Task: estimate the r2SCAN ΔSCF on r2SCAN+rVV10 geometries result for a C atom (in a molecule with no bond to the surface; bonded to 2 H and 2 C; C-C 1.52 to 1.53 Å) of intact adsorbed BuPO3H2 on α-cristobalite SiO2(101) with 4.9 single silanols per nm² (coverage 0.61 per nm²) (remark: not checked against measurements).
Answer: core-level C 1s binding-energy shift (relative to C bonded to 2 H and 2 C in gaseous BuPO3H2, 1.52 and 1.52 Å from its heavy neighbours) -0.37 eV, initial-state part of the C 1s shift (relative to C bonded to 2 H and 2 C in gaseous BuPO3H2, 1.52 and 1.52 Å from its heavy neighbours) 0.14 eV and final-state (screening) part of the C 1s shift (relative to C bonded to 2 H and 2 C in gaseous BuPO3H2, 1.52 and 1.52 Å from its heavy neighbours) -0.51 eV